With r2SCAN+D3(BJ)-ATM, we obtain for a Cl(S) center (site 1 of 6) in monoclinic NbNaS6 [Cc] (sublattice concentration 1/24) a total spin magnetic moment of the cell of 1 μB and a maximum site-projected spin moment of 0.568 μB. Calculations on a neutral V(Cs) center in tetragonal CuNa2CsO2 [I4/mmm] (supercell of 30 atoms) with r2SCAN yield a total spin magnetic moment of the cell of 1 μB and a maximum site-projected spin moment of 0.103 μB. With AM05, we obtain for a neutral V(O) center (4-fold site) in orthorhombic Pt3MnO6 [Cmmm] (supercell of 30 atoms) (remark: not the ground state) a total spin magnetic moment of the cell of 13 μB and a maximum site-projected spin moment of 4.404 μB. With r2SCAN, we obtain for a neutral V(Cd) center (site 1 of 2) in rhombohedral Zn2Cd2S3Se [R3m] (supercell of 32 atoms) (remark: doubtful: the moment doesn't fit the electron count, so bands are partly filled on this k-mesh) a total spin magnetic moment of the cell of 1.555 μB and a maximum site-projected spin moment of 0.249 μB.